First-principles data

GFN1-xTB (tight binding) gives Ge₂Sn₅Si in Cmm2, No. 35 (ε_biax = -3% in the (001) plane) (remark: doubtful: it relaxed to a cell whose proportions differ from the given one's by over 8%) a ΔE vs. the undeformed cell of 12.48 meV atom⁻¹ and an average of the two in-plane principal stresses (tension taken as positive) of -2.353 GPa.

RPA@r2SCAN predicts that ZrSSe in P3m1 has a ΔEf of -1.66 eV per atom.

r2SCAN predicts that Au₂HfCl₂Br₄ in C2/m, No. 12 has a crystal density of 5.221 g/cc, a lattice constant b of 8.268 Å, a conventional unit-cell parameter β of 111.8 degrees and a mean bond length between the Au site and its 11 nearest neighbours of 3.735 Å.

PBEsol gives Mg₂Zn₃CdS₂Se₄ in P1, No. 1 (ε_biax = -4.5% in the (100) plane) (remark: without LO-TO splitting) a maximum zone-center phonon frequency (no LO-TO splitting) of 382 cm⁻¹.

rigid-ion Morse (force field) predicts that MgZnO₂ in P3m1, No. 156 (periodic 3/3 multilayer) has a V/N of 11.8 Å^3/atom.

PBEsol predicts that TiGe2O6 in P-31m (remark: without LO-TO splitting) has a maximum zone-center phonon frequency (no LO-TO splitting) of 743 cm⁻¹.

HSE06 predicts that Cr2Rh in Fd-3m has a ΔEf of 0.62 eV per atom.

HSE06+D3 predicts that aluminum monosulfide in P6₃/mmc, No. 194 (at 6 GPa) has a relative change in volume ΔV/V0 of -12.99 %.